At the CCSD(T)//ωB97X-D3(BJ) level, the ligand-exchange pathway from TiF$_{4}$ + Al(C$_{2}$H$_{5}$)$_{3}$ to Ti(C$_{2}$H$_{5}$)F$_{3}$ + Al(C$_{2}$H$_{5}$)$_{2}$F in the gas phase (remark: not checked against measurements) shows a ΔH of reaction at 298 K of -34.4 kJ/mol.